Computed values

At the LAK level, Sn2PtS6 (C2/m) (remark: doubtful: it includes the strain energy of another functional's geometry) shows an energy of formation of -0.50 eV/atom.

According to r2SCAN, the (100) surface of SrTcO3 (C2/m) (12.2 Å film) has an electron affinity of 2.95 eV.

At the HSE03 level, a monoclinic BaMg3Ga2(1 1 0) slab (C2/m) (film thickness 8.8 Å) shows a theoretical band gap of 0.00 eV.

At the SevenNet-0 (machine-learned potential) level, monoclinic Ba2SrMg3O6 (C2) shows a volume of 17.0 Å³/atom.

According to HSE06, a cubic MgAuIn(1 1 0) slab (F-43m) (film thickness 11.4 Å) (remark: doubtful: it includes the strain energy of another functional's geometry) has a surface energy of 0.82 J/m2.

According to PBEsol, the (100) surface of LaPd7As2 (I4/mmm) (6.2 Å film) has a density of states within about 0.2 eV of the Fermi level of 0.475 states/eV per atom.

According to LMBJ, BaSr3Mg2Si4O14 (Cm) has a mean electron mass of 0.57 m_e.

At the LDA level, a monoclinic Zr2TiC2(0 1 0) slab (C2/m) (film thickness 9.3 Å) (remark: doubtful: it includes the strain energy of another functional's geometry) shows a surface energy of 2.01 J/m2.

At the r2SCAN level, a monoclinic SrW2O6(0 1 0) slab (C2/m) (film thickness 8.8 Å) shows a surface energy of 1.00 J/m2.

At the r2SCAN+SOC level, V_Si⁰ (site 2 of 4) in tetragonal CaY3Si8 (P-4m2) (48-atom simulation cell, with respect to the elemental phases) (remark: doubtful: it includes the strain energy of another functional's geometry) shows a defect formation energy of -0.10 eV.

At the revTPSS level, a trigonal CaMg2S3(10-10) slab (P-3m1) (film thickness 9.8 Å) shows a theoretical smallest direct gap of 1.033 eV.

According to r2SCAN+SOC, V_Mg⁰ (site 3 of 3) in tetragonal Mg3ZrIr4 (P4/mmm) (32-atom simulation cell, with respect to the elemental phases) (remark: doubtful: it includes the strain energy of another functional's geometry) has a defect formation energy of 3.55 eV.